First-principles data

Q: What does HSE06 give for a near-interface N vacancy in SiO$_{2}$/Si$_{3}$N$_{4}$ (3.1 Å from interface 1 in a-Si$_{3}$N$_{4}$, coordinated by 3 Si) (remark: one site in one model)?
A: The net magnetic moment (spin only) in charge state -1 is 0.00 μ_B and the shortest Si···Si separation across the vacancy, charge state -1 is 2.73 angstrom.

Q: What does HSE06 give for silicon dangling bond with two Si neighbors and one O neighbor, near the interface of an Al$_{2}$O$_{3}$/SiO$_{2}$ bilayer on Si(001) (in the silicon layer, 0.5 Å away from interface 4 with SiO$_{2}$, bottom (001) face) (remark: one site in one model)?
A: The net magnetic moment (spin only) in charge state +1 is 0.00 μ_B, the minimum bond length at the Si atom (Si–O bond), charge state +1 is 1.609 angstrom and the intrinsic atomic orbital (IAO) partial charge of Si in charge state +1 is 0.86 e.

Q: What does HSE06 give for an N vacancy near the interface of Si3N4 on the polar faces of GaN (3.4 Å into the amorphous Si3N4 from interface 1, the Ga face, (0001), of GaN against Si3N4, at a site bonded to 3 Si) (remark: one site in one model)?
A: The net magnetic moment (spin only) in charge state -1 is 0.00 μ_B and the shortest Si···Si separation across the vacancy, charge state -1 is 2.48 angstrom.

Q: What does HSE06 give for an O vacancy–F complex near the amorphous Al$_{2}$O$_{3}$/bixbyite In$_{2}$O$_{3}$(001) interface (5.2 Å deep in a-Al$_{2}$O$_{3}$, measured from interface 1) (remark: one site in one model)?
A: The net magnetic moment (spin only) in charge state +1 is 0.00 μ_B, the minimum bond length at the F atom (F–Al bond), charge state +1 is 1.771 angstrom and the intrinsic atomic orbital (IAO) partial charge of F in charge state +1 is -0.50 e.